First-principles data

| crystal | symmetry | system | expt. | theory | remark | result |
|---|---|---|---|---|---|---|
| Ti3V2Mo | Cmmm | - | - | r2SCAN meta-GGA | not the ground state; doubtful | volumetric mass density 6.139 g cm⁻³; average nearest-neighbor distance ⟨d_NN⟩ 2.656 angstrom; lattice parameter a 4.298 angstrom; cell parameter along the b axis 13.56 angstrom; c 3.169 angstrom; average distance between V and its 8 nearest neighbours 2.709 angstrom |
| In2GaP2As | Cm | (010) surface, 10.2 Å film | - | HSE03 | - | calculated band gap 1.45 eV |
| Ti2PdS6 | P-1 | isolated sheet, 2L | - | MS-B86bl | - | E_vac − E_VBM 5.53 eV |
| B-V2O5 | - | bismuth-for-vanadium substitution, 1 out of 8 | undoped V2O5 (Pmmn): band gap 2.23 eV | HSE06 hybrid DFT | - | calculated max. energy gap near E_F 2.624 eV; calculated occupied-unoccupied gap 2.624 eV |